crystal  space group  system  method  remark  equilibrium activation energy Q for diffusion via Pd vacancies in the Pd-rich limit, measured from its lowest-energy site [eV]  equilibrium Ea for Pd-vacancy-assisted diffusion from the ground-state site, Si-rich [eV]
Pd2Si (palladium silicide)  P-62m  Ru impurity, rich limits from the elemental reference phases or the onset of spontaneous vacancy formation, neglecting secondary compound phases  optB86b-vdW on r2SCAN geometries  the same calculation in r2SCAN missed its lab check  2.92  1.91